Computed values

Calculations on trigonal MgCd₂S₂Se (P3m1) with SevenNet-l3i5 (machine-learned potential) yield a formation energy of -0.87 eV per atom.
Calculations on Hf2ZrTaN4 (Cmmm) with PET-OMat-S (machine-learned potential) yield a formation energy of -1.60 eV per atom.
Calculations on monoclinic SnGeS₂Se₂ (Pm) with PBE+D3(BJ) yield a formation energy of -0.32 eV per atom.
With PBE+U, we obtain for triclinic NiFeLi₂F₆ (P1̄) a formation energy of -2.74 eV per atom.
With rev-vdW-DF2, we obtain for monoclinic Al₃B₅N₈ (Pm) a formation energy of -1.00 eV per atom.
Calculations on rhombohedral YSc₄N₅ (R3̄m) with PBEsol yield a formation energy of -2.02 eV per atom.
Calculations on orthorhombic CuCaOS (Pmmm) with PBE yield a formation energy of -1.19 eV per atom.
Calculations on monoclinic HgPdO₂ (P2₁/c) with PBEsol yield a formation energy of -0.46 eV per atom.